LDA gives ordered Sn0.5Ge0.5Te (space group Cm) (-0.5% equibiaxial strain in (100)) a lattice constant a of 7.446 Å, a length of lattice vector b of 4.254 Å, a unit cell dimension c of 7.447 Å, a theoretical density of 6.666 g cm⁻³ and a ⟨dNN⟩ of 2.893 Å.